formula, system, method, remark, result
otherwise H-saturated Si(110) surface, "band of the bend of GeH bonded to two Ge and two Si (2 modes per cell) at the reacting site after the step GeH3* → GeH* + H2(g) (at two bonded surface atoms (Ge-GeH3 and Ge-H)), 1.3 nm² supercell", r2SCAN+rVV10, not checked against measurements; the product may have lower forms, infrared intensity per cell for polarization perpendicular to the surface 0.2 km/mol
pristine (0001) facet of alpha-Al2O3, "band of the Al-N stretch of N bonded to Al and two C (mixed with the motion of the slab's own bonds; symmetric N-C stretch of CH3 bonded to N; one mode per cell) at the reacting site after the step SiMe2(NMe2)2 → SiMe2(NMe2)* + NMe2*, 1.4 nm² supercell", GGA-PBEsol, "not checked against measurements; other bonds also changed, which the equation doesn't show; the product may have lower forms; less sure, as it couples to atoms that were held; rough, from few k-points", "I_IR per cell (in-plane, x + y) 30 km/mol"
amorphous Si3N4 with 4.3 NH2 and 4.3 NH per nm², "band of the antisymmetric N-H stretch of weakly hydrogen-bonded NH2 bonded to Hf and Si (one mode per cell) at the reacting site after the step N-H* + HfCl4 → N-HfCl3* + HCl, 1.2 nm² cell", r2SCAN+rVV10, "not checked against measurements; one small patch, and a learned potential made the glass; the product may have lower forms", infrared intensity per cell for polarization perpendicular to the surface 7.1 km/mol
amorphous InGaZnO4 with 6.9 OH/nm², "band of the bend of OH bonded to Ga and In (the highest in wavenumber of 4 such; one mode per cell) at the reacting site before the step O-H* + MoO2Cl2 → O-MoO2Cl* + HCl, 1.2 nm² supercell", rev-vdW-DF2, "not checked against measurements; one small patch, and a learned potential made the glass", infrared intensity per cell for polarization perpendicular to the surface 4.8 km/mol
(101)-oriented alpha-cristobalite SiO2 with 4.9 Q3 Si-OH surface sites per nm², "band of the bend of OH bonded to La and Si (mixed with the Si-O stretch of OH bonded to La and Si; the 3rd highest in wavenumber of 3 such; one mode per cell) at the reacting site before the step La-O-H* + Hf(NMe2)4 → La-O-Hf(NMe2)3* + HNMe2 (earlier: LaCp3 binds at O-H and loses Cp as CpH, then H2O replaces the grafted group's Cp with OH, releasing CpH (twice)), 1.6 nm² supercell", rev-vdW-DF2, "not checked against measurements; other bonds also changed, which the equation doesn't show", infrared intensity per cell for polarization perpendicular to the surface 0.3 km/mol
"Ru(0001), with a quarter layer of O in hcp hollows (2×2)", "band of the antisymmetric C-H stretch of CH3 bonded to N (the higher in wavenumber of 2 such; one mode per cell) at the reacting site after the step SiMe3(NMe2) → SiMe3* + NMe2*, 1.0 nm² supercell", GGA-PBEsol, not checked against measurements; the product may have lower forms, infrared intensity per cell for polarization perpendicular to the surface 1.7 km/mol